Simulation summary

a single Cl adatom on bare NiSi(010), in the setting Pnma, whose b is the shortest axis was studied in rev-vdW-DF2 (remark: the same calculation in r2SCAN+rVV10 missed its lab check on barriers; probably depends on the cell's size; the thin slab distorts; the surface is metastable, as it has a lower form), where its minimum activation energy for surface diffusion by hopping equals 0.364 eV and its hopping diffusion barrier along the second easiest direction equals 0.828 eV.